First-principles data

a-Si3N4 with 4.3 NH2/nm² and 4.3 NH/nm², reaction N-H* + Ru(EtCp)2 → N-Ru(EtCp)* + EtCpH (Ru(EtCp)2 = bis(ethylcyclopentadienyl)ruthenium) at a full inhibitor layer of HCOOH (bound by HCOOH + NH2* → CHO2* + NH3; 4.3 per nm²), less one molecule per cell,, 10 Pa gas pressure, 1.16 nm² cell | transition-state theory on HSE06-D3(BJ)//r2SCAN+rVV10 (remark: not checked against measurements; an unconfirmed saddle; crowded by its periodic images; its edge-sharing tetrahedra may be unusually reactive; one patch of a glass that a learned potential made; the separated products may be too high; the slab has a lower form; with estimated vibrations) | log10 of the net rate per site in s⁻¹, ignoring competing reactions (150 °C) -24.5 | log10 of the net rate per site in s⁻¹, ignoring competing reactions (250 °C) -20.1 | log10 of the net rate per site in s⁻¹, ignoring competing reactions (350 °C) -17.1
NiAl (nickel monoaluminide) [Pm-3m], W_Al defect | r2SCAN | Bader charge of W 0.38 e | magnetic moment of W 0.0 μB | relaxation volume 5.1 Å³ | shortest W-Ni distance 2.48 Å | shortest W-Al distance 2.89 Å
Si dangling bond back-bonded to two Si atoms and one O atom near the interface of a Si(001)/SiO2/Al-doped HfO2 stack, 0.5 Å into the Si from interface 1, the upper (001) face of Si against SiO2, total charge 0, reaction: Si• + H2 → Si-H + H | r2SCAN (remark: one path at one site in one model; the end is hardly a minimum; the same calculation in HSE06 missed its lab check) | energy of the final state relative to the neutral dangling bond alone and H2 in the gas 0.93 eV
elementary step Rh(CH3CH(CH2)CH3)Cl2* + H* → RhCl2* + CH3CH(CH3)CH3* over RhAl(110) with mixed Al/Rh termination | rev-vdW-DF2 (remark: this method missed its lab check) | activation barrier from the separately adsorbed reactants 0.77 eV
Ca–As pair (neutral atoms, isolated), lowest-energy state found, with respect to the isolated atoms | scalar-relativistic LDA (remark: not checked against measurements) | interaction energy (1.1 Å apart) 71.69 eV | interaction energy (1.2 Å apart) 46.23 eV | interaction energy (1.3 Å apart) 29.89 eV | interaction energy (1.4 Å apart) 19.42 eV | interaction energy (1.5 Å apart) 12.64 eV | interaction energy (1.6 Å apart) 8.002 eV
rutile TiO2 with 1 Ba for Ti and 2 interstitial H in 16 formula units, lowest arrangement found, stress-free, space group P1, the ideal rutile cell's axes a ≤ b, single domain at 0 K and fixed strain | LDA (remark: the same calculation in r2SCAN+rVV10 missed its lab check; the rutile cell is partly reconstructed; the rutile cell can't hold a distortion that may lower it; the cell is polar, so this may be a frozen ferroelectric's response; undoped rutile TiO2 comes out much too soft) | lowest principal static permittivity 54.1 | middle principal static permittivity 114 | highest principal static permittivity 211
aqueous equilibrium [Bi(H2O)8]³⁺ ⇌ [Bi(OH)(H2O)5]²⁺ + 2 H2O + H⁺ | ωB97M-V/C-PCM//B3LYP-D4 with no outer waters and a literature proton hydration energy (remark: the same calculation in ωB97M-V/SMD missed its lab check) | pKa at 25 °C -6.8
polar orthorhombic (Pca21) ZrO2 with N on 3.12% of the anion sites and F on 3.12% of the anion sites, unstrained Zr32O60N2F2 supercell | LDA (remark: not checked against measurements) | Hill bulk modulus 227 GPa | Hill shear modulus 108 GPa
an O vacancy with added S near the interface of amorphous SiO2 on amorphous InGaZnO4 (model 2), 1.7 Å into the amorphous SiO2 from interface 1 | HISS (remark: one site in one model; not checked against measurements) | binding energy (positive if bound) relative to a free S atom (charge 0 before and after) 5.47 eV | binding energy (positive if bound) relative to a free S atom (Fermi level at the CBM of amorphous InGaZnO4) 5.47 eV
adsorbed GeH4 on β-Ga2O3(010) after fluorination to 2.9 terminal plus 8.7 bridging F per nm², adsorbed as the whole molecule, 0.73 per square nanometre | ωB97M-V//r2SCAN+rVV10 (remark: not checked against measurements; the surface is metastable, as it has a lower form) | adsorption energy (negative if bound) -0.60 eV
C interstitial at the Σ27 boundary joining (1 -4 1) and (-11 -4 5) planes of two bcc Mo grains, asymmetric, misorientation 35.4°, MLIP stability rank 1/67 (rank 1 most stable), solute coverage 0.79 atoms/nm² | PBEsol (remark: not checked against measurements; the solute changed the boundary's structure) | segregation energy from its most stable site in bulk Mo (negative if bound) -2.47 eV
all-amorphous Al2O3-on-Si3N4 stack, Al atom (bonded to 5 O at 1.80 to 1.91 Å; 5.3 Å into the amorphous Al2O3 from the interface) in a stack | HSE06 ΔSCF (remark: atoms' shifts narrowly missed their lab check; one small model of the interface; the frozen core made Al's shifts 12% off in test molecules) | core-level Al 2p binding-energy shift (relative to the mean line inside the amorphous Al2O3) -0.14 eV
cleavage of the Si–C bond in Si(OH)F2-CH2SiH3 (model cluster for SiC or SiCO) by aqueous HF2⁻, with 3 extra explicit water molecules and 1 M etchant, via an associative route | ωB97M-V/SMD//B3LYP-D4 (remark: this method missed its lab check) | electronic energy of the third intermediate relative to the separated reactants (adduct) -69.7 kJ/mol | electronic energy of the fourth transition state relative to the separated reactants (Si-C breaks and H transfer) 44.3 kJ/mol | electronic energy of the product complex relative to the separated reactants -166.3 kJ/mol
CH3CH(CH2)OH on the (111) surface of iridium | optB88-vdW//rev-vdW-DF2 (remark: the same calculation in rev-vdW-DF2 missed its lab check) | formation energy (against CH4(g), H2O(g) and H2(g)) 1.53 eV
gas-phase dissociation IrCp(CO)(NCMe) → IrCp(NCMe) + CO, NCMe: acetonitrile | B2GP-PLYP-D3(BJ)//ωB97X-D3(BJ) (remark: not checked against measurements) | bond dissociation energy at 0 K 3.10 eV
2H polytype of MoS2 (P63/mmc) with arsenic replacing 6.25% of the sulfur (2.3×10²¹ dopant atoms per cm³), bulk layered structure, periodically repeated neutral impurities, r2SCAN+rVV10 lattice of the pure host, spin-orbit coupling not included | LAK on r2SCAN+rVV10 geometries (remark: not checked against measurements) | energy of the conduction valley at K relative to the band edge (undoped host) 0.039 eV
the intermediate in the aqueous cleavage of the Hf-N bond of Hf(NH2)3-NHHf(NH2)3 (a cluster model of a nitrogen-rich nitride of Hf) by HF, 3 further explicit waters, etchant at 1 mol/L, a path on which the metal first binds the new group; at this point: with the bond whole and a new group other than water on the metal | B3LYP-D4/C-PCM | Hf-N distance (bond to the leaving group) 2.289 Å
gas-phase reaction AsMe2Et → AsMe2 + Et | ωB97M-V//PBE0-D3(BJ) | bond dissociation enthalpy at 298 K 258.2 kJ/mol | Gibbs energy of reaction at 298 K and 1 bar 203 kJ/mol | Gibbs energy of reaction at 500 K and 1 bar 165 kJ/mol | Gibbs energy of reaction at 700 K and 1 bar 128 kJ/mol
aqueous-phase [MoO2(C2H2O4)(C2O4)(OH)]−, distorted octahedral, singlet, ligand bound by 3 carboxyl O, protonated at carboxyl O ×2; ligand, in any protonation state: oxalate | ωB97M-V/SMD//B3LYP-D4 with no outer waters | intrinsic atomic orbital charge on Mo 1.87 e | intrinsic atomic orbital charge on the C2O4 ligand -1.33 e | intrinsic atomic orbital charge on the C2H2O4 ligand -0.03 e | mean intrinsic atomic orbital charge per oxo ligand -0.58 e | intrinsic atomic orbital charge on the hydroxide ligand -0.36 e | intrinsic atomic orbital charge on the most positive H 0.443 e
reaction SiH2F(g) → SiHF(g) + H(g) | r2SCAN-D4//ωB97X-D3(BJ) (remark: not checked against measurements) | bond dissociation energy at 0 K 2.73 eV
Y on the Hf sublattice paired with a missing O atom at the 180° ferroelectric domain wall on (100) in polar orthorhombic (Pca2₁) HfO2, X2^- mode keeps its sign across the DW, polar layers unshifted, q = +1, pair at (0.5, 0, 0.5) and (0.25, -0.25, 0.25) in the nonpolar reference cell, O_3c site, 1 pair/51 Å² of DW | r2SCAN on r2SCAN+rVV10 geometries (remark: not checked against measurements; uncorrected for its images' field, which can attract the wall) | size of its energy difference between the two domains 0.249 eV
adsorbate-free Co (0001) facet, Hf atom (in Cl3Hf; bonded to 3 Cl, and to 2 Co of the surface) of the adsorbed product of the step HfCl4 → HfCl3* + Cl*, adsorbed at an areal density of 1.19/nm² | PBEsol ΔSCF on r2SCAN+rVV10 geometries (remark: its lab check passed, but had no case like this; its calibration, in a metal, may not carry over; the product may have lower forms; less sure for a transition metal in a compound) | core-level Hf 4f7/2 binding energy (from the Fermi level, calibrated to one measured line) 15.54 eV
bare Cu(111) vs. a-HfO2 (6.7 OH/nm²), initial uptake of HfCl4 after the inhibitor diethyl sulfide (100 Pa; a full layer wherever it stays), 10 Pa precursor partial pressure | transition-state theory on optB88-vdW//r2SCAN+rVV10 (no better than guessing on published processes) (remark: r2SCAN+rVV10 missed its lab check on sticking probabilities; first steps on ideal surfaces, not a film's selectivity; one patch of a glass that a learned potential made; the limits are for a further step that takes 1 s or no time; this approach missed its lab check on selectivity; uptake on Cu(111) is rough; uptake on HfO2 may be too high) | lower limit of log10 of the uptake rate on Cu(111) over that on HfO2 (150 °C) -8.1 | lower limit of log10 of the uptake rate on Cu(111) over that on HfO2 (250 °C) -9.6 | lower limit of log10 of the uptake rate on Cu(111) over that on HfO2 (350 °C) -10.6 | upper limit of log10 of the uptake rate on Cu(111) over that on HfO2 (150 °C) 0.0 | upper limit of log10 of the uptake rate on Cu(111) over that on HfO2 (250 °C) 0.0 | upper limit of log10 of the uptake rate on Cu(111) over that on HfO2 (350 °C) 0.0
amorphous In-Ga oxide (In:Ga = 3:1), 108 O atoms, defect-free, quenched sample 4 | LAK on r2SCAN geometries (remark: such values missed their lab check; a learned potential made the glass) | mean size of the quadrupole coupling C_Q of ¹⁷O (over all) 3.42 MHz | mean size of the quadrupole coupling C_Q of ¹⁷O (over the 50 bonded to 3 metals) 4.60 MHz | mean size of the quadrupole coupling C_Q of ¹⁷O (over the 57 bonded to 4 metals) 2.41 MHz